Simulation summary

Br8 Cs1 Hf1 Rb2 (P2/m); r2SCAN+rVV10; band centre from the Fermi level (filled shells, Br 4p) -2.53 eV
Au10 Bi1 Ca1 (Pmmm); r2SCAN meta-GGA; mean Bader basin volume (Ca) 14.8 Å³; mean Bader basin volume (Au) 20.7 Å³; mean Bader basin volume (Bi) 27.2 Å³
SrNiAl9 (P63/mmc); r2SCAN meta-GGA; electrons per atom (filled shells, Ni 3d) 8.9; band centre from the Fermi level (filled shells, Ni 3d) -3.07 eV; electrons per atom (filled shells, Al 3p) 2.2; band centre from the Fermi level (filled shells, Al 3p) -3.85 eV
Fe4 Ta1 Ti1 (F-43m); r2SCAN meta-GGA; sizes of spin moments (with spin-orbit coupling, Ti) 0.84 μB; sizes of spin moments (with spin-orbit coupling, Ta) 0.58 μB; sizes of spin moments (with spin-orbit coupling, Fe) 2.38 μB; net spin moment (with spin-orbit coupling) 7.22 μB per formula unit